DFT results

formula  system  functional  remark  C_Q(¹⁷O) [MHz]
a-InGaZnO4 (cooling rate 3 K/ps)  O atom (bonded to 1 Ga and 3 Zn; 3.45 Å from the defect) at an O vacancy holding two H (charge +2; as one H on metal and a hydroxyl; the missing O was bonded to 2 In and 1 Zn; nearest metals In at 2.1 Å, Zn at 2.1 Å, In at 2.2 Å, Ga at 2.9 Å and Zn at 3.4 Å)  HSE06 on r2SCAN geometries  such values missed their lab check; a learned potential made the glass  3.70